Computed values

a (010)-oriented orthorhombic FeCdO3 surface (Pnma, no. 62) was studied in DFT (r2SCAN), where its γ_surf equals 1.07 J m⁻².
monoclinic KCN (C2/m, no. 12) was studied in DFT (r2SCAN), where its incompressibility equals 26 GPa. Experimentally, KCN (NaCl type, Fm-3m) has a bulk modulus of 14.3 GPa.